ruthenium tribromide (RuBr$_3$) (space group P6$_3$/mcm)
functional: BEEF-vdW
mean density of states in a window of roughly ±0.4 eV centred on E$_F$: 0.749 states/eV per atom

La$_4$As$_2$SbBi (space group P2/m), neutral lanthanum monovacancy (next to 3 As, 1 Bi and 2 Sb), 32-atom simulation cell, with respect to the elemental phases
functional: r2SCAN+SOC
remark: doubtful: it includes the strain energy of another functional's geometry
energy of formation: 5.88 eV

rhombohedral graphite (C) (space group R-3m), S substituting for C, 1 in 50
functional: rVV10
energy of substitution: 3.94 eV

Ca2Pt2In3Sn (space group Cm)
functional: HSE12s
mean density of states in a window of roughly ±0.4 eV centred on E$_F$: 0.304 states/eV per atom